compound; space group; case; method; remark; result
(110)-oriented Ba2MgBi2 surface; #36; 14.4 Å thick; HSEsol; -; ionization potential 3.07 eV
Ru3Ir; Imm2; -; LDA; doubtful: it includes the strain energy of another functional's geometry; formation energy -0.03 eV/atom
Sc4Pt2NiZn; #166; Zr replacing Sc (Zr_Sc) (14-fold site), 1/16 substitution; PET-OMAD-S (machine-learned potential); -; substitution energy 0.44 eV
Ca2Rh4NiB4; #69; -; PBEsol; doubtful: the average over energy may be far from the value at the Fermi level itself, and can even change the other way; density of states within about 0.4 eV of the Fermi level 0.190 states/eV per atom
scandium aluminate perovskite; -; Mn replacing Al (Mn_Al), 1/8 substitution; AK13; -; "net spin moment of the cell 4 μB; largest spin moment on one atom 3.723 μB"
CdI2-type cobalt(II) bromide; -; 2D slab, thickness of 4 layers; rVV10; -; largest spin moment on one atom 2.494 μB
ZrTaCo4; #216; Y replacing Zr (Y_Zr), 1/4 substitution; PBEsol+DMFT; -; "largest lasting moment of a d shell in the paramagnet 0.302 μB; largest instantaneous moment of a d shell 1.505 μB"
Ba2AuO2Cl; R-3m; -; HISS; -; "elastic constant C44 13.45 GPa; Poisson's ratio (Hill average) 0.350; longitudinal speed of sound in a polycrystal 3.439 km/s; transverse speed of sound in a polycrystal 1.653 km/s; elastic Debye temperature 187.2 K"
Li2HfBr6; #162; neutral Br monovacancy (V_Br), cell size N_atoms = 27; r2SCAN+D3(BJ); -; "calculated widest gap near the Fermi level 3.583 eV; calculated gap between filled and empty levels 0.000 eV"
(100)-oriented YPd2Zn4 surface; #136; 3.7 Å thick; r2SCAN; -; work function 3.85 eV
Mo2IrPt5; #38; -; MACE-MPA-0 (machine-learned potential); -; bulk modulus 285 GPa
Pd2GaS3; #8; -; r2SCAN; -; volume 19.3 Å³/atom
Pt2SSe2Te; P21; sheet, 3 layers; HSE06; -; calculated band gap 1.41 eV
(100)-oriented UFeAs2 surface; #129; 3.9 Å thick; MACE-MPA-0 (machine-learned potential); -; surface energy 0.96 J/m2
TaMo3Se8; #6; -; r2SCAN+D3(BJ); doubtful: the average over energy may be far from the value at the Fermi level itself, and can even change the other way; density of states within about 0.4 eV of the Fermi level 0.306 states/eV per atom
(010)-oriented In2Al2AsSb3 surface; #1; 4.4 Å thick; optPBE-vdW; -; ionization potential 5.18 eV